Mg<sub>7</sub>In (space group No. 225) by DFT-HSE06 (remark: doubtful) → D(E) averaged from about 0.4 eV below to about 0.4 eV above E<sub>F</sub> 0.355 states/eV per atom
Pd6Bi5AsSb2 (space group P1), close pair by MS-B86bl → D(E) averaged from about 0.4 eV below to about 0.4 eV above E<sub>F</sub> 0.432 states/eV per atom
Y3Ir2AgIn3 (space group P31m) by DFT-r2SCAN → D(E) averaged from about 0.4 eV below to about 0.4 eV above E<sub>F</sub> 0.577 states/eV per atom
CsCl-type MnPd by DFT-PBEsol → D(E) averaged from about 0.4 eV below to about 0.4 eV above E<sub>F</sub> 0.646 states/eV per atom, largest on-site spin moment 3.846 μ_B; vs measured: MnPd (P4/mmm): ordered moment 4.4 μB (for Mn, neutron diffraction)
ZrTiNb<sub>2</sub>Mn<sub>8</sub> (space group No. 156) by LAK (remark: doubtful: the cells may be in different spin or electronic states, so their differences needn't come from the stated change) → D(E) averaged from about 0.4 eV below to about 0.4 eV above E<sub>F</sub> 1.292 states/eV per atom
LaRh<sub>6</sub>Sn<sub>4</sub> (space group No. 187), Pt substituting for Rh (12-fold site), 1 in 18 by HSEsol → D(E) averaged from about 0.4 eV below to about 0.4 eV above E<sub>F</sub> 0.325 states/eV per atom
FeCo<sub>2</sub>S<sub>4</sub> (space group No. 141), Cr substituting for Fe, 1 in 4 by r2SCAN+rVV10 → D(E) averaged from about 0.4 eV below to about 0.4 eV above E<sub>F</sub> 0.748 states/eV per atom
La<sub>8</sub>Bi<sub>4</sub>SbTe<sub>3</sub> (space group No. 166), neutral missing Bi atom (site 2 of 2), 32-atom cell by HSE12s → D(E) averaged from about 0.4 eV below to about 0.4 eV above E<sub>F</sub> 0.406 states/eV per atom
IrRhZnGa (space group No. 216), Pd substituting for Ir, 25% Pd by WC → D(E) averaged from about 0.4 eV below to about 0.4 eV above E<sub>F</sub> 0.223 states/eV per atom
Nb2Mo4IrAl (space group Pm), neutral Al vacancy, 32-atom cell by DFT (LDA) → D(E) averaged from about 0.4 eV below to about 0.4 eV above E<sub>F</sub> 1.019 states/eV per atom
Ba<sub>2</sub>Au (space group No. 140) by HISS → D(E) averaged from about 0.4 eV below to about 0.4 eV above E<sub>F</sub> 0.814 states/eV per atom
TiV<sub>2</sub>Sn (space group No. 131), neutral missing Ti atom, 32-atom cell by DFT-PBEsol → D(E) averaged from about 0.4 eV below to about 0.4 eV above E<sub>F</sub> 1.328 states/eV per atom
Cu<sub>9</sub>AlIn<sub>2</sub> (space group No. 71) by DFT-HSE06 → D(E) averaged from about 0.4 eV below to about 0.4 eV above E<sub>F</sub> 0.207 states/eV per atom
Pd9Sn2Bi (space group P4/mmm) by SCAN+rVV10 → D(E) averaged from about 0.4 eV below to about 0.4 eV above E<sub>F</sub> 0.354 states/eV per atom
YSi<sub>3</sub> (space group No. 139), Ti substituting for Y (site 2 of 2), 12.5% Ti by DFT-r2SCAN → D(E) averaged from about 0.4 eV below to about 0.4 eV above E<sub>F</sub> 0.384 states/eV per atom
Pd<sub>2</sub>NiSiGe<sub>3</sub> (space group No. 8) by DFT-HSE06 → D(E) averaged from about 0.4 eV below to about 0.4 eV above E<sub>F</sub> 0.301 states/eV per atom
Sr<sub>2</sub>CaAu (space group No. 63), Na substituting for Ca, 1 in 6 by vdW-DF-cx → D(E) averaged from about 0.4 eV below to about 0.4 eV above E<sub>F</sub> 0.838 states/eV per atom
tetragonal Ag₂CuSnSe₄ (space group I-4), neutral vacancy on the Sn sublattice, 32-atom cell by DFT-r2SCAN → D(E) averaged from about 0.4 eV below to about 0.4 eV above E<sub>F</sub> 0.659 states/eV per atom
La<sub>8</sub>CoCu<sub>2</sub> (space group No. 12), Cd substituting for Cu, 1 in 6 by DFT-HSE06 → D(E) averaged from about 0.4 eV below to about 0.4 eV above E<sub>F</sub> 0.913 states/eV per atom
L10 CoPt (space group P4/mmm), Pd substituting for Pt, 1 in 16 by DFT-PBEsol → D(E) averaged from about 0.4 eV below to about 0.4 eV above E<sub>F</sub> 1.172 states/eV per atom, spin polarization near E<sub>F</sub> -55.23 %, net spin magnetic moment per cell 36.03 μ_B, largest on-site spin moment 1.891 μ_B
TiMo<sub>3</sub>Se<sub>7</sub>Te (space group No. 1), neutral O interstitial, 24-atom cell by DFT-r2SCAN (remark: doubtful: the average over energy may be far from the value at the Fermi level itself, and can even change the other way) → D(E) averaged from about 0.4 eV below to about 0.4 eV above E<sub>F</sub> 0.156 states/eV per atom
alpha-MoB<sub>2</sub> (space group No. 191), Cu substituting for Mo, 25% Cu by DFT-r2SCAN → D(E) averaged from about 0.4 eV below to about 0.4 eV above E<sub>F</sub> 0.410 states/eV per atom
Y<sub>8</sub>Si<sub>3</sub>Te<sub>3</sub>Se (space group No. 166), neutral missing Te atom, 30-atom cell by optPBE-vdW → D(E) averaged from about 0.4 eV below to about 0.4 eV above E<sub>F</sub> 0.505 states/eV per atom
Cu3AsS4 (space group P-43m), C substituting for S, 1 in 16 by DFT-r2SCAN → D(E) averaged from about 0.4 eV below to about 0.4 eV above E<sub>F</sub> 0.383 states/eV per atom
Sr<sub>2</sub>Pt<sub>4</sub>NiSi<sub>3</sub> (space group No. 115), Ga substituting for Si (5-fold site), 1 in 12 by r2SCAN+SOC → D(E) averaged from about 0.4 eV below to about 0.4 eV above E<sub>F</sub> 0.632 states/eV per atom
Pt<sub>5</sub>ZnAs (space group No. 123) by HISS → D(E) averaged from about 0.4 eV below to about 0.4 eV above E<sub>F</sub> 0.318 states/eV per atom
CoCuAl<sub>2</sub> (space group No. 225) by DFT-r2SCAN → D(E) averaged from about 0.4 eV below to about 0.4 eV above E<sub>F</sub> 0.515 states/eV per atom
Ag<sub>4</sub>Al<sub>3</sub> (space group No. 1), neutral missing Ag atom (site 4 of 4), 28-atom cell by DFT-r2SCAN → D(E) averaged from about 0.4 eV below to about 0.4 eV above E<sub>F</sub> 0.298 states/eV per atom
Hf<sub>3</sub>TaS<sub>2</sub>Te<sub>6</sub> (space group No. 10) by DFT (LDA) → D(E) averaged from about 0.4 eV below to about 0.4 eV above E<sub>F</sub> 0.417 states/eV per atom
α-Ta<sub>2</sub>C, Cl substituting for C, 25% Cl by DFT-HSE06 → D(E) averaged from about 0.4 eV below to about 0.4 eV above E<sub>F</sub> 0.383 states/eV per atom
Ta3Ni (space group Pm-3n), Fe substituting for Ni, 1 in 8 by DFT-r2SCAN → D(E) averaged from about 0.4 eV below to about 0.4 eV above E<sub>F</sub> 0.870 states/eV per atom
Ti<sub>3</sub>MoCo<sub>2</sub>Si<sub>3</sub> (space group No. 38), Hf substituting for Ti (site 2 of 2), 1 in 12 by DFT-HSE06 → D(E) averaged from about 0.4 eV below to about 0.4 eV above E<sub>F</sub> 0.349 states/eV per atom